Simulation summary

Q: What does r2SCAN+rVV10 give for initially clean monoclinic WO3(001) with 2.8 O per nm² each replaced by 2 Br (1.08 nm² surface cell) (remark: from a provisional projection)?
A: The mean ICOHP per Br–W bond, added Br with 1 W neighbours is -4.42 eV and the mean BO(Br–W) by ICOBI, added Br bonded to 1 W is 0.86.